First-principles data

When Ti<sub>7</sub>C<sub>3</sub>N<sub>4</sub> [#107] (+3% equibiaxial strain in (001)) is calculated with DFT-r2SCAN, the average volume per atom is 10.2 Å3/atom.
When Al<sub>6</sub>Cu<sub>4</sub>CoIr [#10] (pressurized to 12 GPa) is calculated with CHGNet 0.3.0 (machine-learned potential), the average volume per atom is 12.9 Å3/atom.
We ran DFT-r2SCAN on Nb<sub>4</sub>Ta<sub>2</sub>S<sub>15</sub> [#8] and found that its average volume per atom is 23.2 Å3/atom.
We ran EAM (force field) on WCu [R-3m] and found that its average volume per atom is 15.1 Å3/atom.